Relaxed structures from a DFT study of Ti on C's site at the 30° Shockley partial in C (Fd-3m)

They can include metastable forms and reference structures, such as a clean host or a free molecule. Learned potentials proposed many of the starting structures, and made any amorphous part.

The defect in the dipole's cell (C575Ti, charge -1, net moment 1 μB), relaxed in r2SCAN:
576
Lattice="13.4648 -12.3769 0.6472 12.7765 12.3769 -0.4994 0 0 10.0687" pbc="T T T"
C 7.857 4.351 -0.154
C 7.856 5.911 -0.167
C 10.811 3.853 -0.053
C 16.615 4.389 -0.074
C 12.253 5.911 -0.052
C 16.606 5.918 -0.087
C 9.327 6.429 -0.106
C 18.052 6.434 -0.134
C 9.339 7.982 -0.089
C 9.401 1.783 -0.02
C 13.771 1.802 0.02
C 10.846 2.311 -0.012
C 15.206 2.324 -0.002
C 15.176 3.864 -0.04
C 12.264 4.369 -0.041
C 13.708 6.424 -0.049
C 13.716 7.964 -0.037
C 10.814 8.489 -0.043
C 15.167 8.474 -0.047
C 10.853 10.034 0.003
C 15.191 10.012 -0.011
C 12.327 10.548 0.028
C 8.115 -0.292 0.135
C 12.394 -0.26 0.093
C 16.689 -0.248 0.118
C 9.506 0.238 0.08
C 13.825 0.258 0.079
C 8.14 -1.852 0.205
C 16.819 -1.802 0.203
C 18.008 0.319 0.191
C 18.371 -4.391 0.33
C 6.734 -3.939 0.307
C 6.733 -2.454 0.3
C 5.278 -4.427 0.37
C 19.864 -3.888 0.424
C 19.84 -2.356 0.409
C 3.85 -1.858 0.464
C 21.383 -1.793 0.591
C 3.885 -0.281 0.557
C 2.505 0.251 0.619
C 2.628 1.815 0.739
C 25.875 -0.262 0.756
C 21.521 -0.222 0.793
C 24.452 0.268 0.785
C 4.128 2.315 0.804
C 4.159 3.859 0.867
C 20.198 0.42 0.968
C 20.231 1.893 1.041
C 21.664 2.388 0.958
C 21.678 3.91 0.988
C 5.642 4.352 0.985
C 8.607 3.84 1.144
C 18.785 4.406 1.101
C 18.781 5.929 1.1
C 7.124 6.428 1.063
C 6.025 -0.436 1.2
C 7.182 1.744 1.158
C 8.638 2.294 1.191
C 17.363 2.36 1.22
C 13 3.856 1.229
C 17.341 3.888 1.179
C 10.069 4.365 1.183
C 14.445 4.374 1.218
C 10.06 5.913 1.171
C 14.434 5.911 1.205
C 11.524 6.426 1.2
C 15.881 6.427 1.184
C 11.535 7.971 1.216
C 15.886 7.958 1.191
C 12.999 8.482 1.232
C 11.654 0.252 1.341
C 15.961 0.26 1.348
C 11.59 1.796 1.273
C 15.935 1.813 1.266
C 13.032 2.315 1.266
C 13.034 10.024 1.272
C 14.491 10.539 1.274
C 11.746 -10.54 1.37
C 13.204 -10.028 1.378
C 13.237 -8.485 1.424
C 14.699 -7.976 1.445
C 13.229 -3.861 1.448
C 13.194 -2.32 1.419
C 10.286 -1.815 1.421
C 14.631 -1.803 1.419
C 10.225 -0.271 1.365
C 14.551 -0.256 1.366
C 18.89 -0.214 1.368
C 7.345 0.203 1.352
C 10.347 -7.958 1.457
C 10.351 -6.426 1.473
C 14.709 -6.433 1.468
C 11.798 -5.913 1.458
C 16.172 -5.924 1.504
C 11.785 -4.375 1.453
C 16.161 -4.378 1.499
C 8.884 -3.881 1.493
C 17.624 -3.861 1.545
C 8.859 -2.344 1.464
C 17.589 -2.31 1.506
C 6.007 -1.908 1.547
C 19.052 -1.774 1.549
C 19.116 -6.463 1.632
C 7.454 -5.935 1.552
C 7.448 -4.415 1.551
C 20.597 -4.395 1.711
C 4.555 -3.913 1.653
C 4.571 -2.391 1.668
C 22.075 -3.874 1.805
C 4.737 0.213 1.791
C 22.103 -2.322 1.857
C 23.604 -1.817 1.916
C 1.784 -0.27 1.857
C 0.366 0.259 1.889
C 23.712 -0.252 2.028
C 22.304 0.284 2.071
C 4.864 1.764 2.059
C 22.367 1.85 2.171
C 6.385 2.245 2.307
C 19.515 2.403 2.343
C 6.384 3.819 2.292
C 19.507 3.914 2.338
C 20.956 4.418 2.276
C 7.859 4.349 2.365
C 16.617 4.392 2.444
C 7.856 5.909 2.351
C 16.607 5.921 2.43
C 9.326 6.429 2.412
C 18.054 6.436 2.381
C 9.338 7.984 2.429
C 9.392 1.781 2.501
C 13.771 1.802 2.539
C 18.104 1.844 2.471
C 10.843 2.308 2.507
C 15.206 2.324 2.516
C 10.809 3.851 2.465
C 15.177 3.865 2.478
C 12.264 4.369 2.476
C 12.254 5.911 2.464
C 13.708 6.425 2.467
C 13.718 7.965 2.479
C 10.813 8.489 2.474
C 15.172 8.477 2.469
C 10.85 10.033 2.52
C 15.205 10.017 2.502
C 12.324 10.547 2.544
C 13.913 -10.55 2.622
C 12.395 -0.26 2.615
C 16.738 -0.245 2.618
C 9.466 0.24 2.611
C 13.821 0.257 2.601
C 18.162 0.286 2.589
C 11.037 -10.017 2.654
C 15.385 -10.036 2.651
C 11.064 -8.477 2.696
C 15.422 -8.493 2.704
C 12.517 -7.967 2.692
C 12.525 -6.427 2.712
C 9.625 -5.918 2.745
C 13.979 -5.915 2.721
C 9.615 -4.386 2.739
C 13.967 -4.373 2.717
C 11.053 -3.864 2.711
C 15.421 -3.859 2.735
C 11.022 -2.325 2.682
C 15.384 -2.316 2.701
C 8.117 -1.834 2.727
C 12.455 -1.805 2.664
C 16.833 -1.791 2.716
C 8.023 -0.301 2.662
C 16.897 -7.991 2.758
C 8.18 -6.439 2.784
C 16.908 -6.44 2.781
C 18.377 -4.368 2.842
C 6.715 -3.897 2.828
C 6.7 -2.352 2.821
C 18.38 -5.93 2.852
C 5.275 -4.417 2.886
C 19.854 -3.841 2.914
C 19.85 -2.265 2.899
C 3.885 -1.857 2.978
C 21.378 -1.775 3.106
C 3.99 -0.301 3.06
C 2.553 0.247 3.116
C 2.641 1.811 3.249
C 25.87 -0.261 3.274
C 21.529 -0.22 3.301
C 24.45 0.268 3.305
C 4.135 2.309 3.316
C 4.163 3.859 3.38
C 21.671 2.393 3.477
C 21.682 3.915 3.506
C 5.644 4.355 3.499
C 20.243 0.431 3.571
C 20.245 1.897 3.567
C 18.785 4.417 3.621
C 18.78 5.936 3.617
C 7.12 6.442 3.572
C 7.16 1.736 3.684
C 8.631 2.287 3.711
C 17.374 2.345 3.729
C 8.603 3.836 3.662
C 13 3.857 3.745
C 17.347 3.884 3.691
C 10.068 4.363 3.7
C 14.445 4.374 3.734
C 10.06 5.912 3.688
C 14.434 5.912 3.722
C 11.524 6.425 3.717
C 15.88 6.429 3.7
C 11.537 7.969 3.731
C 15.884 7.957 3.709
C 13.001 8.481 3.747
C 11.592 1.796 3.789
C 15.946 1.813 3.78
C 13.033 2.316 3.782
C 13.037 10.024 3.784
C 14.496 10.539 3.786
C 11.745 -10.54 3.887
C 13.204 -10.026 3.894
C 13.238 -8.483 3.94
C 13.198 -2.317 3.936
C 10.287 -1.814 3.933
C 14.64 -1.799 3.935
C 10.231 -0.27 3.874
C 14.572 -0.255 3.874
C 18.952 -0.206 3.864
C 7.27 0.201 3.937
C 11.656 0.252 3.852
C 16.004 0.267 3.855
C 10.349 -7.956 3.975
C 14.7 -7.973 3.962
C 10.352 -6.424 3.99
C 14.711 -6.429 3.985
C 11.799 -5.911 3.975
C 16.175 -5.918 4.021
C 11.786 -4.374 3.97
C 16.167 -4.37 4.016
C 8.885 -3.88 4.004
C 13.232 -3.858 3.965
C 8.861 -2.344 3.976
C 17.603 -2.296 4.021
C 19.117 -6.455 4.145
C 7.454 -5.933 4.059
C 7.449 -4.414 4.057
C 17.632 -3.848 4.061
C 19.071 -1.748 4.059
C 20.592 -4.364 4.218
C 4.551 -3.916 4.174
C 4.561 -2.398 4.204
C 5.982 -1.904 4.157
C 22.074 -3.865 4.32
C 22.103 -2.311 4.374
C 23.605 -1.814 4.433
C 1.799 -0.271 4.359
C 4.659 0.22 4.374
C 0.383 0.26 4.391
C 5.97 -0.432 4.522
C 23.716 -0.249 4.547
C 22.295 0.297 4.596
C 4.843 1.774 4.587
C 22.372 1.86 4.69
C 6.378 2.258 4.826
C 6.381 3.824 4.809
C 20.96 4.427 4.793
C 19.522 2.404 4.858
C 19.511 3.923 4.854
C 7.857 4.352 4.878
C 7.856 5.913 4.863
C 16.606 5.921 4.943
C 9.327 6.43 4.927
C 18.052 6.439 4.897
C 9.34 7.984 4.942
C 9.401 1.782 5.015
C 18.109 1.849 4.982
C 10.846 2.311 5.023
C 15.21 2.324 5.031
C 10.811 3.853 4.982
C 15.177 3.865 4.992
C 12.264 4.37 4.993
C 16.616 4.394 4.955
C 12.254 5.911 4.982
C 13.708 6.425 4.984
C 13.717 7.964 4.997
C 10.817 8.488 4.988
C 15.167 8.475 4.987
C 10.858 10.03 5.033
C 15.192 10.013 5.022
C 13.921 -10.549 5.133
C 12.397 -0.26 5.129
C 16.758 -0.237 5.129
C 9.506 0.238 5.115
C 13.831 0.258 5.114
C 18.186 0.299 5.084
C 13.774 1.803 5.054
C 12.334 10.547 5.057
C 11.045 -10.014 5.171
C 15.391 -10.036 5.163
C 11.069 -8.473 5.213
C 15.425 -8.492 5.218
C 12.521 -7.964 5.208
C 12.527 -6.424 5.228
C 13.982 -5.912 5.237
C 13.971 -4.37 5.233
C 11.054 -3.861 5.228
C 11.022 -2.322 5.199
C 15.392 -2.31 5.217
C 8.14 -1.852 5.24
C 12.458 -1.803 5.181
C 16.842 -1.783 5.231
C 8.115 -0.292 5.169
C 16.899 -7.99 5.273
C 8.181 -6.428 5.301
C 16.911 -6.437 5.297
C 9.626 -5.913 5.262
C 9.614 -4.382 5.256
C 6.734 -3.938 5.34
C 15.425 -3.855 5.251
C 6.733 -2.453 5.334
C 18.382 -5.926 5.367
C 5.277 -4.424 5.401
C 18.38 -4.36 5.358
C 19.855 -3.83 5.43
C 19.852 -2.248 5.424
C 3.85 -1.857 5.498
C 21.382 -1.762 5.629
C 3.885 -0.281 5.59
C 2.507 0.252 5.651
C 25.898 -0.261 5.779
C 21.557 -0.202 5.843
C 24.492 0.268 5.805
C 2.63 1.816 5.772
C 4.129 2.316 5.837
C 4.16 3.861 5.9
C 21.682 2.408 5.994
C 21.69 3.927 6.023
C 5.643 4.355 6.016
C 20.236 1.954 6.082
C 18.781 4.436 6.132
C 18.778 5.946 6.132
C 7.123 6.436 6.083
C 6.024 -0.435 6.234
C 7.182 1.744 6.192
C 8.637 2.294 6.225
C 17.37 2.369 6.237
C 8.606 3.841 6.177
C 17.343 3.897 6.199
C 10.069 4.365 6.216
C 10.061 5.913 6.204
C 14.434 5.912 6.239
C 11.525 6.426 6.234
C 15.881 6.428 6.217
C 11.537 7.97 6.249
C 15.886 7.959 6.225
C 11.592 1.796 6.306
C 15.948 1.819 6.294
C 13.034 2.315 6.299
C 13 3.857 6.262
C 14.446 4.374 6.251
C 13 8.482 6.265
C 13.037 10.024 6.305
C 14.494 10.539 6.308
C 11.766 -10.536 6.397
C 13.215 -10.024 6.407
C 10.226 -0.27 6.399
C 14.579 -0.252 6.386
C 18.906 -0.169 6.371
C 7.345 0.203 6.387
C 11.656 0.253 6.375
C 16.01 0.27 6.371
C 20.269 0.484 6.396
C 13.243 -8.481 6.456
C 14.703 -7.972 6.478
C 10.356 -7.948 6.491
C 10.356 -6.419 6.506
C 14.713 -6.428 6.501
C 11.802 -5.907 6.491
C 16.176 -5.918 6.537
C 11.789 -4.371 6.486
C 16.168 -4.368 6.532
C 8.885 -3.878 6.527
C 13.234 -3.856 6.481
C 8.86 -2.342 6.498
C 13.202 -2.315 6.452
C 17.605 -2.289 6.541
C 10.287 -1.813 6.455
C 14.646 -1.796 6.451
C 7.455 -5.926 6.585
C 7.449 -4.41 6.585
C 17.633 -3.846 6.577
C 6.007 -1.907 6.582
C 19.058 -1.731 6.582
C 19.117 -6.457 6.661
C 20.597 -4.38 6.726
C 4.554 -3.912 6.686
C 4.571 -2.39 6.702
C 22.078 -3.87 6.833
C 4.737 0.214 6.826
C 22.109 -2.319 6.886
C 23.623 -1.819 6.943
C 1.789 -0.27 6.891
C 0.377 0.26 6.922
C 23.788 -0.255 7.035
C 22.432 0.282 7.067
C 4.864 1.765 7.093
C 22.423 1.874 7.192
C 6.384 2.246 7.34
C 19.509 2.485 7.349
C 6.384 3.82 7.325
C 20.964 4.44 7.309
C 19.504 3.961 7.367
C 7.858 4.351 7.396
C 7.856 5.912 7.381
C 9.327 6.429 7.444
C 18.052 6.442 7.417
C 9.393 1.781 7.535
C 18.097 1.878 7.483
C 10.843 2.309 7.54
C 15.209 2.325 7.547
C 10.81 3.852 7.499
C 15.178 3.865 7.51
C 12.264 4.369 7.51
C 16.616 4.391 7.474
C 12.254 5.911 7.499
C 16.607 5.921 7.463
C 13.709 6.425 7.502
C 9.339 7.983 7.46
C 13.719 7.965 7.514
C 10.815 8.488 7.508
C 15.173 8.477 7.504
C 15.205 10.017 7.538
C 12.402 -0.259 7.643
C 9.467 0.24 7.644
C 13.833 0.258 7.628
C 18.163 0.373 7.58
C 13.775 1.803 7.57
C 10.857 10.032 7.554
C 12.329 10.547 7.58
C 13.918 -10.549 7.655
C 11.067 -10.002 7.68
C 15.388 -10.035 7.684
C 11.079 -8.465 7.728
C 15.423 -8.493 7.738
C 12.525 -7.96 7.725
C 12.53 -6.421 7.745
C 13.971 -4.37 7.749
C 11.056 -3.861 7.745
C 11.025 -2.322 7.715
C 15.397 -2.308 7.736
C 12.46 -1.803 7.696
C 8.023 -0.3 7.697
C 16.773 -0.219 7.662
C 16.897 -7.991 7.791
C 8.185 -6.426 7.818
C 16.907 -6.442 7.814
C 9.63 -5.91 7.779
C 13.982 -5.912 7.754
C 9.617 -4.381 7.773
C 15.425 -3.857 7.768
C 8.118 -1.833 7.761
C 16.854 -1.779 7.757
C 18.38 -5.932 7.883
C 5.274 -4.414 7.922
C 18.373 -4.373 7.872
C 6.715 -3.894 7.863
C 19.865 -3.858 7.932
C 6.7 -2.351 7.856
C 19.845 -2.294 7.946
C 20.48 0.563 7.876
C 3.885 -1.857 8.013
C 21.409 -1.775 8.141
C 3.99 -0.301 8.096
C 2.552 0.246 8.153
C 25.883 -0.261 8.312
C 21.668 -0.192 8.262
C 24.474 0.269 8.337
C 2.64 1.81 8.284
C 4.134 2.308 8.351
C 4.162 3.857 8.414
C 20.298 1.931 8.477
C 21.706 2.428 8.493
C 21.699 3.935 8.536
C 5.643 4.353 8.532
C 7.122 6.435 8.605
C 7.16 1.737 8.719
C 8.631 2.288 8.745
C 8.602 3.838 8.696
C 17.343 3.886 8.727
C 10.067 4.363 8.734
C 18.781 4.426 8.654
C 10.06 5.912 8.722
C 18.777 5.94 8.655
C 15.88 6.426 8.735
C 15.884 7.956 8.745
C 11.593 1.796 8.822
C 15.941 1.815 8.813
C 13.034 2.315 8.815
C 17.365 2.35 8.762
C 13 3.856 8.779
C 14.446 4.374 8.769
C 14.434 5.911 8.757
C 11.524 6.425 8.752
C 11.536 7.97 8.767
C 13 8.481 8.783
C 13.036 10.024 8.821
C 14.495 10.539 8.823
C 11.756 -10.537 8.92
C 13.209 -10.025 8.93
C 10.232 -0.269 8.906
C 14.57 -0.253 8.903
C 11.659 0.253 8.883
C 15.995 0.27 8.888
C 13.239 -8.483 8.975
C 14.699 -7.976 8.997
C 10.36 -7.943 9.007
C 10.359 -6.417 9.024
C 14.707 -6.436 9.019
C 11.802 -5.907 9.009
C 11.789 -4.371 9.004
C 16.153 -4.393 9.05
C 8.886 -3.879 9.038
C 13.233 -3.857 8.998
C 8.862 -2.343 9.01
C 13.199 -2.316 8.968
C 10.288 -1.814 8.966
C 14.64 -1.799 8.967
C 7.27 0.202 8.971
C 7.454 -5.93 9.095
C 16.166 -5.932 9.055
C 7.449 -4.413 9.092
C 17.601 -3.886 9.096
C 17.585 -2.348 9.073
C 19.116 -6.459 9.179
C 4.55 -3.916 9.21
C 4.561 -2.398 9.239
C 19.05 -2.039 9.172
C 5.982 -1.904 9.193
Ti 19.486 -0.227 9.2
C 20.598 -4.382 9.254
C 22.077 -3.872 9.353
C 22.113 -2.319 9.407
C 1.796 -0.271 9.4
C 4.658 0.22 9.41
C 0.377 0.259 9.433
C 23.608 -1.815 9.468
C 5.969 -0.433 9.558
C 23.715 -0.247 9.576
C 22.3 0.301 9.605
C 4.843 1.774 9.622
C 22.368 1.863 9.719
C 6.38 3.823 9.844
C 20.958 4.419 9.824
C 6.377 2.257 9.861
C 19.515 2.367 9.877
C 19.508 3.901 9.871
C 18.076 1.834 10.033
C 13.917 -10.55 10.171
C 11.042 -10.014 10.205
C 15.388 -10.038 10.201
C 11.068 -8.473 10.248
C 12.519 -7.966 10.244
C 11.021 -2.323 10.233
C 12.456 -1.804 10.214
C 15.423 -8.496 10.254
C 16.896 -7.996 10.309
C 8.178 -6.433 10.336
C 12.526 -6.426 10.264
C 16.905 -6.448 10.332
C 9.625 -5.915 10.297
C 13.978 -5.917 10.272
C 9.613 -4.384 10.291
C 13.965 -4.376 10.269
C 11.053 -3.863 10.262
C 15.415 -3.866 10.286
C 15.379 -2.322 10.254
C 18.377 -5.941 10.405
